| crystal | space group | system | functional | remark | result |
|---|---|---|---|---|---|
| TaB2 | P6/mmm | Pt migration by the vacancy mechanism, on Ta's site, paired with a vacancy of Ta | DFT (r2SCAN) | - | Bader charge of Pt (at the transition state) -0.66 e; magnetic moment of Pt (at the transition state) 0 μB; relaxation volume (at the transition state) 6.9 Å³; shortest Pt-B distance (at the transition state) 2.12 Å; shortest Pt-Ta distance (at the transition state) 2.65 Å |
| TiTaN2 | I41/amd | Pt migration by the interstitial mechanism, an ordered alloy | DFT (r2SCAN) | - | Bader charge of Pt (in the lowest state) -1.47 e; magnetic moment of Pt (in the lowest state) 0 μB; relaxation volume (in the lowest state) 29.1 Å³; shortest Pt-Ti distance (in the lowest state) 2.38 Å; shortest Pt-Ta distance (in the lowest state) 2.45 Å; shortest Pt-N distance (in the lowest state) 2.72 Å |
| tetragonal CNTi2 | I41/amd, No. 141 | platinum interstitial migration, atomically ordered alloy | DFT (r2SCAN) | - | Bader charge of Pt (at the transition state) -0.21 e; magnetic moment of Pt (at the transition state) 0 μB; relaxation volume (at the transition state) 27.0 Å³; shortest Pt-N distance (at the transition state) 1.92 Å; shortest Pt-C distance (at the transition state) 1.93 Å; shortest Pt-Ti distance (at the transition state) 2.12 Å |
| orthorhombic IrSi | Pnma, No. 62 | platinum-for-iridium substitution | DFT (r2SCAN) | - | Bader charge of Pt -1.18 e; magnetic moment of Pt 0 μB; relaxation volume 1.4 Å³; shortest Pt-Si distance 2.42 Å; shortest Pt-Ir distance 2.79 Å |
| cubic Ni3Si | Pm-3m, No. 221 | platinum interstitial migration | DFT (r2SCAN) | - | Bader charge of Pt (at the transition state) -1.43 e; magnetic moment of Pt (at the transition state) 0.09 μB; relaxation volume (at the transition state) 29.4 Å³; shortest Pt-Ni distance (at the transition state) 2.23 Å; shortest Pt-Si distance (at the transition state) 2.25 Å |
| Pt(111) (clean surface) | - | surface Pt atom (bonded to 9 Pt, and to Si of the adsorbate; 0.2 Å above the adsorbate-free surface's top heavy atom) beside the adsorbed product of the step SiCl4 → SiCl3* + Cl*, surface concentration Γ = 0.94 nm⁻² | r2SCAN on r2SCAN+rVV10 geometries | the program warned about the relaxation's electronic state; the product may have lower forms | Bader charge of Pt (ground state) -0.60 e; Bader charge of Pt (with the core hole, counting its charge) -0.49 e |
| Pt(111)/amorphous HfO2/Pt(111) stack | - | Pt atom (bonded to 9 Pt at 2.77 to 3.06 Å and 2 Hf at 2.88 to 3.15 Å; 2.9 Å from the defect's centre; 0.3 Å outside the electrode's outer plane) at H on O's site (1.9 Å into the amorphous HfO2 from the electrode's outer plane) in a stack | DFT (r2SCAN) | one small model of the interface; the stack has a lower, rebuilt form; includes a wider rearrangement of the stack; atoms move off their sites | Bader charge of Pt (ground state) -0.44 e |
| single Pt atom inserted into an amorphous SiN:H network with 20 at.% H | - | charge state +3, ground-state site in each structural model, averaged over models | DFT (r2SCAN) | the glass is a bond-switching model; charge or spin leaves the guest in some cells; the guest binds to a flaw of the glass in some cells | Bader charge of Pt -0.08 e; net spin moment 1 μB |
| cubic NTi | Fm-3m, No. 225 | one excess Pt atom, in a N site, the original N pushed off it | DFT (r2SCAN) | - | Bader charge of Pt -1.30 e; magnetic moment of Pt 0 μB; relaxation volume 27.3 Å³; shortest Pt-Ti distance 2.34 Å; shortest Pt-N distance 2.94 Å |